Simulation summary

| Crystal | Symmetry | Method | Remark | r2SCAN spin Hall conductivity with spin polarization parallel to the spin current [ħ/e S/cm] | Spin Hall conductivity (r2SCAN) [ħ/e S/cm] |
|---|---|---|---|---|---|
| BSn$_3$Zr$_5$ | P6$_3$/mcm | r2SCAN, intrinsic part, bands filled at 300 K | - | 155 | -111 |
| Ca$_3$GeN | Pm$\bar{3}$m | r2SCAN, intrinsic part, bands filled at 300 K | without its moments | 0 | 100 |
| Ni3Sn-type MoRh$_3$ | - | r2SCAN, intrinsic part, bands filled at 300 K | - | 158 | 164 |
| YAlGe | Cmcm | r2SCAN, intrinsic part, bands filled at 300 K | - | 84 | -116 |
| B$_2$NiW$_2$ | Immm | r2SCAN, intrinsic part, bands filled at 300 K | - | 234 | -1337 |
| L12 GeNi$_3$ | - | r2SCAN, intrinsic part, bands filled at 300 K | - | 0 | 45 |
| ZrTi2O | Cmmm | r2SCAN, intrinsic part, bands filled at 300 K | - | 93 | -129 |
| IrTe$_2$Th$_3$ | P4/mmm | r2SCAN, intrinsic part, bands filled at 300 K | without its moments | 226 | -211 |
| AlTaZn$_2$ | P4/mmm | r2SCAN, intrinsic part, bands filled at 300 K | - | 54 | -299 |
| C$_2$TaTi | I4$_1$/amd | r2SCAN, intrinsic part, bands filled at 300 K | - | 38 | -256 |
| Ba$_3$O$_7$Os | P4/mbm | r2SCAN, intrinsic part, bands filled at 300 K | - | 1 | 5 |
| N$_5$Sc$_4$Ta | Immm | r2SCAN, intrinsic part, bands filled at 300 K | - | 73 | 28 |
| Li$_4$Si$_4$Th$_3$ | Immm | r2SCAN, intrinsic part, bands filled at 300 K | - | 112 | -77 |
| W2CoB2 | Immm | r2SCAN, intrinsic part, bands filled at 300 K | - | 72 | -221 |
| Nb2Si | I4/mcm | r2SCAN, intrinsic part, bands filled at 300 K | - | 53 | -801 |
| Ca$_3$O$_{12}$Ta$_4$ | Im$\bar{3}$m | r2SCAN, intrinsic part, bands filled at 300 K | - | 0 | -57 |
| HSb$_2$Ti | R3m | r2SCAN, intrinsic part, bands filled at 300 K | - | 44 | -36 |
| rock salt AsY | Fm$\bar{3}$m | r2SCAN, intrinsic part, bands filled at 300 K | - | 0 | 72 |
| SiTa$_2$ | I4/mcm | r2SCAN, intrinsic part, bands filled at 300 K | - | 48 | -1281 |
| BaGaGe | P63/mmc | r2SCAN, intrinsic part, bands filled at 300 K | - | 18 | 3 |
| Te$_2$Zr | P$\bar{3}$m1 | r2SCAN, intrinsic part, bands filled at 300 K | - | 43 | -50 |
| PdTh | Cmcm | r2SCAN, intrinsic part, bands filled at 300 K | - | 316 | 498 |
| Y3Ni2Ge3 | Cmcm | r2SCAN, intrinsic part, bands filled at 300 K | - | 26 | 22 |
| La$_5$NiPb$_3$ | P6$_3$/mcm | r2SCAN, intrinsic part, bands filled at 300 K | without its moments | 187 | -167 |
| HfVMo | Imma | r2SCAN, intrinsic part, bands filled at 300 K | - | 247 | 177 |
| Au$_3$Pd$_5$ | Cmmm | r2SCAN, intrinsic part, bands filled at 300 K | - | 161 | 635 |
| BiS$_2$Y$_4$ | Cmcm | r2SCAN, intrinsic part, bands filled at 300 K | - | 120 | -109 |
| Ba$_2$Bi$_3$ | Immm | r2SCAN, intrinsic part, bands filled at 300 K | - | 233 | 66 |
| Cu$_2$SSnTe$_2$ | Imm2 | r2SCAN, intrinsic part, bands filled at 300 K | - | 72 | 118 |
| Pt$_3$Sc$_2$Ti | Immm | r2SCAN, intrinsic part, bands filled at 300 K | - | 116 | 98 |
| C$_3$Hf$_2$V$_2$ | C2/m | r2SCAN, intrinsic part, bands filled at 300 K | - | 200 | -317 |
| AuIrTa$_6$ | Pm$\bar{3}$ | r2SCAN, intrinsic part, bands filled at 300 K | - | 66 | -460 |